Simulation summary

CaPbZrNbO6 (P4mm), at 5 GPa
functional: PET-MAD-S 1.6 (machine-learned potential)
cell volume per atom: 13.3 Å3/atom

Co3PdTe4 (P2/m, no. 10), -1.2% biaxial strain in the (100) plane
functional: DFT (LDA)
remark: doubtful
density of states N(E) averaged over approximately E_F ± 0.2 eV: 0.957 states/eV per atom

ordered Na0.5Li0.5CuSe (Immm, no. 71)
functional: DFT-PBEsol
cell volume per atom: 25.0 Å3/atom

CdMgO6Zn4 (R3, no. 146)
functional: DFT (LDA)
E_f: -1.84 eV atom⁻¹